Compound  Case  Functional  Remark  Result
overlayer of Al$_{2}$O$_{3}$ on (001)-oriented In$_{0.5}$Ga$_{0.5}$As terminated by arsenic atoms  regular As-As bond with added 2 H (charge +2; 1.1 Å into the In0.5Ga0.5As from the interface; nearest its centre are H at 1.2 Å, As at 1.9 Å and H at 1.9 Å) in a stack  PBEsol on HSE06 geometries  atoms' shifts narrowly missed their lab check; one small model of the interface; the alloy is an ordered stand-in; atoms move off their sites  defect-induced initial-state Al 2p CLS of a single atom at 3.6 Å from the centre of the defect 0.35 eV; defect-induced initial-state As 3d CLS of a single atom at 3.7 Å from the centre of the defect 0.52 eV; defect-induced initial-state O 1s CLS of a single atom at 3.8 Å from the centre of the defect 0.56 eV; defect-induced initial-state As 3d CLS of a single atom at 3.8 Å from the centre of the defect 0.54 eV; defect-induced initial-state In 3d CLS of a single atom at 3.9 Å from the centre of the defect 0.37 eV; defect-induced initial-state Ga 2p CLS of a single atom at 4.2 Å from the centre of the defect 0.34 eV
amorphous Al$_{2}$O$_{3}$ film on amorphous SiO$_{2}$  O vacancy with added 2 H (charge +2; 1.8 Å into the amorphous Al2O3 from the interface; nearest its centre are O at 1.3 Å, H at 1.3 Å and Al at 1.9 Å) in a stack  PBEsol on HSE06 geometries  atoms' shifts narrowly missed their lab check; one small model of the interface; includes a wider rearrangement of the stack  defect-induced initial-state Al 2p CLS of a single atom at 2.5 Å from the centre of the defect 1.71 eV; defect-induced initial-state O 1s CLS of a single atom at 2.6 Å from the centre of the defect 2.42 eV; defect-induced O 1s XPS binding energy shift in the initial-state approximation for the one atom of the lower-valued of 2 types located 2.7 Å from the center of the defect 0.95 eV; change in O 1s binding energy on introducing the defect (initial-state model, single atom, higher in value of 2 kinds of site 2.7 Å from the defect centre) 1.62 eV; defect-induced initial-state O 1s CLS of a single atom at 2.8 Å from the centre of the defect 1.10 eV; defect-induced initial-state O 1s CLS of a single atom at 3.1 Å from the centre of the defect 1.24 eV
amorphous Al$_{2}$O$_{3}$ film on amorphous InGaZnO$_{4}$  O vacancy with added F (charge +1; 0.7 Å into the amorphous Al2O3 from the interface; nearest its centre are F at 0.0 Å, Al at 1.9 Å and Al at 1.9 Å) in a stack  PBEsol on HSE06 geometries  atoms' shifts narrowly missed their lab check; one small model of the interface; includes a wider rearrangement of the stack  defect-induced Al 2p XPS binding energy shift in the initial-state approximation for the one atom of the lower-valued of 2 types located 1.9 Å from the center of the defect 0.34 eV; change in Al 2p binding energy on introducing the defect (initial-state model, single atom, higher in value of 2 kinds of site 1.9 Å from the defect centre) 0.48 eV; defect-induced O 1s XPS binding energy shift in the initial-state approximation for the one atom of the lower-valued of 2 types located 2.5 Å from the center of the defect 0.26 eV; change in O 1s binding energy on introducing the defect (initial-state model, single atom, higher in value of 2 kinds of site 2.5 Å from the defect centre) 0.32 eV; defect-induced initial-state O 1s CLS of a single atom at 2.6 Å from the centre of the defect 0.20 eV; defect-induced initial-state O 1s CLS of a single atom at 2.7 Å from the centre of the defect 0.14 eV
amorphous Al2O3 on amorphous InGaZn4O7  interstitial O (charge -2; 0.3 Å into the amorphous Al2O3 from the interface; nearest its centre are O at 0.0 Å, Al at 1.8 Å and Al at 1.8 Å) in a stack  PBEsol on HSE06 geometries  atoms' shifts narrowly missed their lab check; one small model of the interface; includes a wider rearrangement of the stack; atoms move off their sites  defect-induced Al 2p XPS binding energy shift in the initial-state approximation for the one atom of the lower-valued of 2 types located 1.8 Å from the center of the defect -1.33 eV; change in Al 2p binding energy on introducing the defect (initial-state model, single atom, higher in value of 2 kinds of site 1.8 Å from the defect centre) -0.37 eV; defect-induced initial-state In 3d CLS of a single atom at 2.1 Å from the centre of the defect -0.26 eV; defect-induced O 1s XPS binding energy shift in the initial-state approximation for the one atom of the lower-valued of 2 types located 2.7 Å from the center of the defect -1.81 eV; change in O 1s binding energy on introducing the defect (initial-state model, single atom, higher in value of 2 kinds of site 2.7 Å from the defect centre) -0.21 eV; defect-induced initial-state O 1s CLS of a single atom at 2.8 Å from the centre of the defect -0.26 eV
metal-insulator-metal stack (amorphous Al$_{2}$O$_{3}$, W(110) electrodes, O excess of 6.2 atoms/nm²)  W on Al's site (2.4 Å into the amorphous Al2O3 from the electrode's outer plane; nearest its centre are W at 0.0 Å, O at 1.9 Å and O at 1.9 Å) in a stack  PBEsol on r2SCAN geometries  atoms' shifts narrowly missed their lab check; one small model of the interface; the stack has a lower, rebuilt form; includes a wider rearrangement of the stack  change in Al 2p binding energy on introducing the defect (initial-state model, single atom, higher in value of 2 kinds of site 3.4 Å from the defect centre) -0.04 eV; defect-induced O 1s XPS binding energy shift in the initial-state approximation for the one atom of the lower-valued of 2 types located 3.5 Å from the center of the defect -0.32 eV; change in O 1s binding energy on introducing the defect (initial-state model, single atom, higher in value of 2 kinds of site 3.5 Å from the defect centre) 0.65 eV; defect-induced initial-state Al 2p CLS of a single atom at 3.5 Å from the centre of the defect -0.18 eV